PBEsol ΔSCF on r²SCAN+rVV10 geometries run on hydroxylated monoclinic HfO2(-111), with 2.3 terminal OH and 2.3 bridging OH per nm², Cl atom (bonded to Ta, and to Hf of the surface; Cl-Ta 2.48 Å, Cl-surface Hf 2.62 Å) of intact adsorbed TaCl5, coverage 0.76 per nm² (remark: its lab check passed, but had no case like this; a bond of the surface opens) finished: core-level Cl 2p3/2 binding energy (from the vacuum level of the adsorbate-free surface, calibrated to one measured line) = 204.21 eV
ωB97X-D3(BJ) run on gaseous ZrFCl3⁻, doublet, anion of: trichlorofluorozirconium finished: zero-point energy = 0.129 eV, lowest harmonic wavenumber = 62 cm-1, highest harmonic wavenumber = 578 cm-1